First-principles data

## amorphous InGaZnO_x (In/Ga/Zn molar ratio 5/1/6), O atom (neighbours Zn at 2.00 Å (which has 4 O), In at 2.10 Å (5 O), In at 2.11 Å (6 O), Zn at 2.13 Å (4 O); 2.59 Å from the defect) at an O vacancy (charge 0; the missing O was bonded to 2 In and 2 Zn; nearest metals In at 1.4 Å, Zn at 2.2 Å, Zn at 2.6 Å, Zn at 2.6 Å and In at 2.7 Å)
r2SCAN with a full core hole results
remark: such values missed their lab check; a learned potential made the glass
O K-edge absorption onset shift relative to the same atom without the defect: -0.33 eV
E_centroid(with defect) − E_centroid(without defect) for the same atom's O K-edge absorption: -0.11 eV

## h-BN-like bulk Al0.67Sc0.33N (layers kept flat) with 2.08% cation-site Be and 2.08% anion-site O substitution, relaxed lattice parameters and positions (zero stress), one Al31Sc16BeN47O SQS, no configurational averaging
r2SCAN+rVV10 results
remark: not checked against measurements
a-axis lattice parameter: 3.423 Å
cell length c: 4.286 Å

## SiHF adsorbate on a Si/Ti-terminated (131) slab of C54-type TiSi2 (bulk axes a < b < c)
rev-vdW-DF2 results
remark: some starts fell apart, so it may be short-lived
sum of net atomic Bader charges over the adsorbate: -0.44 e
ΔΦ upon adsorption (1 adsorbate per 1.11 nm²): 0.39 eV
harmonic ν_max of the adsorbate: 1329 cm⁻¹

## freestanding (112)-oriented tetragonal Hf0.5Zr0.5O2 (P42/nmc) thin film with a thickness of 8 cation layers, indexed using lattice parameters 3.6, 3.6 and 5.2 Å, alternating planes of hafnium and zirconium, uptake of 3 HF per 37 Å² cell on each face
LDA on r2SCAN+rVV10 geometries results
remark: not checked against measurements; it may have no barrier to the lower form; rough, as the bare film leaves this phase; only metastable
reaction energy per HF taken up by the bare film (negative if exothermic): -2.089 eV

## ruthenium aluminide (Pm-3m, #221), unsupported (110) film with a thickness of 1.05 nm, made, 5 atomic planes, ordered array of 7.9 O adatoms per nm² on the upper surface, at 300 K, current flow in the [001] direction
r2SCAN results
remark: not checked against measurements; magnetic here, unlike the bulk, perhaps spuriously; functionals differ widely on its moments
Sharvin conductance per unit width: 13.8 G₀/nm
ballistic conductance per unit cross-sectional area: 1.02 ×10¹⁵ S/m²
bulk-normalized ballistic conductance per area: 0.802
σ/σ_bulk (same constant τ): 0.591
ratio of majority-spin to total ballistic conductance: 45 %
fraction of the adsorbate-free film's ballistic conductance along the same lattice direction: 0.903

## 6-atom tungsten cluster on the (111) surface of copper, lowest-energy geometry found, no chemical reaction with the support
r2SCAN+rVV10 results
remark: this method missed its lab check; a larger cell may hold a lower, longer shape; rests on an intact structure that is metastable against reacting with the surface
binding energy per atom relative to isolated adatoms (positive = bound): 2.74 eV
single-atom removal energy, referenced to an isolated adatom on the surface: 3.64 eV
ΔE per atom relative to bulk metal: 2.47 eV
average energy per atom needed to remove all atoms of the cluster from the surface to vacuum as free atoms: 5.88 eV
fragmentation energy into adsorbed clusters of 4 and 2 atoms: 3.70 eV
fragmentation energy into adsorbed clusters of 3 and 3 atoms: 3.00 eV

## amorphous Si3N4 with 4.3 NH2 and 4.3 NH per nm², Mo(CO)6 adsorbed on a full inhibitor layer of hexafluoroacetylacetone (enol) (bound by Hhfac + NH2* → C5HO2F6* + NH3; 1.7 per nm²), 1.16 nm² cell
transition-state theory on r2SCAN+rVV10 results
remark: not checked against measurements; one patch of a glass that a learned potential made; the slab has a lower form; with estimated vibrations
E_a(molecular desorption, 250 °C) in the Arrhenius rate law: 0.41 eV
log10 of the pre-exponential for desorption of the adsorbed molecule without reaction, in s⁻¹, at 250 °C: 16.4
150 °C rate constant for desorption as the intact molecule, as log10(k/s⁻¹): 11.5
250 °C rate constant for desorption as the intact molecule, as log10(k/s⁻¹): 12.4
350 °C rate constant for desorption as the intact molecule, as log10(k/s⁻¹): 13.1

## gaseous TaHCp2
r2SCAN-D4//ωB97X-D3(BJ) results
remark: the singlet is spin-contaminated, so the true gap may be twice this; strong spin-orbit coupling is left out
S–T gap (E_singlet − E_triplet): 19.1 kJ mol⁻¹

## low-density a-InGaZnO4 (ρ = 4.75 g/cm³), O atom (bonded to 1 Ga and 2 Zn at 1.81 to 1.92 Å), defect-free, melt-quenched sample 8
r2SCAN results
remark: such values missed their lab check; a learned potential made the glass
¹⁷O C_Q: 3.72 MHz
EFG asymmetry parameter η: 0.28

## elementary step MoCl5* + Al* → MoCl4* + AlCl* on Mo(321)
rev-vdW-DF2 results
remark: the barrier may be far too high, as the path may not begin at the reactant's lowest pose
transition-state Mo–Cl bond length for the bond being broken: 2.89 Å
d(Cl–Al) at the transition state for the incipient bond: 2.50 Å
magnitude of the TS imaginary frequency with the slab atoms held fixed: 70 cm⁻¹
Q_ads^TS (Bader, net): -1.10 e
zero-point energy correction to the forward activation energy: -0.01 eV

## Ni(CH3CH(CH2)CH3)(tmeda)Cl adsorbed on Al/Ni-terminated NiAl(110), tmeda: tetramethylethylenediamine
rev-vdW-DF2 results
remark: this method missed its lab check
ΔE_form, energy zero set by solid Ni and CH4, NH3, HCl and H2 gases: 6.96 eV

## amorphous HfO2 surface bearing 6.7 OH groups per nm², reaction O-H* + Hf(MeCp)2Me(OMe) → O-Hf(MeCp)2Me* + MeOH (Hf(MeCp)2Me(OMe) = methoxo(methyl)bis(methylcyclopentadienyl)hafnium) at a full inhibitor layer of (dimethylamino)trimethylsilane (bound by SiMe3(NMe2) + H* → SiC3H9* + C2H7N; 2.5 per nm²), 1.19 nm² supercell, gas pressure 10 Pa
transition-state theory on optB88-vdW//r2SCAN+rVV10 results
remark: not checked against measurements; a surface atom is drawn up, over an unknown barrier; an unconfirmed saddle; one patch of a glass that a learned potential made; with estimated vibrations
log10 of the net rate per site in s⁻¹ at 150 °C, ignoring competing reactions: -18.7
log10 of the net rate per site in s⁻¹ at 250 °C, ignoring competing reactions: -15.9
log10 of the net rate per site in s⁻¹ at 350 °C, ignoring competing reactions: -14.0

## single O atom inserted into amorphous Ir45Ta55, strongest binding site in one cell, Ta neighbor distances 2.05/2.07/2.08/2.10 Å
r2SCAN results
remark: a learned potential made the glass
lowest of the three O vibrational frequencies with host atoms fixed: 376 cm⁻¹
intermediate of the three vibrational eigenfrequencies of the O atom in a static host: 437 cm⁻¹
highest of the three O vibrational frequencies with host atoms fixed: 578 cm⁻¹

## amorphous InGaZnO_x (In/Ga/Zn molar ratio 2/1/2), H atom (neighbours Ga at 1.68 Å (which has 4 O), Zn at 1.94 Å (3 O), In at 2.36 Å (5 O); nearest O at 2.75 and 2.79 Å) at an O vacancy holding one H (charge +1; as H on metal; the missing O was bonded to 1 In, 1 Ga and 1 Zn; nearest metals Ga at 1.8 Å, Zn at 1.9 Å, In at 2.2 Å, In at 3.5 Å and Ga at 3.5 Å)
HSE06 on r2SCAN geometries results
remark: such values missed their lab check, which had only other elements; a learned potential made the glass
C_Q(²H): 0.060 MHz
EFG asymmetry parameter η: 0.40

## clean (101) facet of anatase TiO2, reaction MoO2Cl2 → MoO2Cl* + Cl* (dissociative adsorption), lateral cell area of 1.16 nm²
RPBE//r2SCAN+rVV10 results
remark: not checked against measurements
energy of adsorption before reaction, with negative values for bound states: 0.19 eV
product energy referenced to the separated reactants: -0.05 eV

## CCC adsorbed on Ru(10-15)
rev-vdW-DF2 results
remark: this method missed its lab check
formation energy w.r.t. CH4(g) + H2(g): 3.87 eV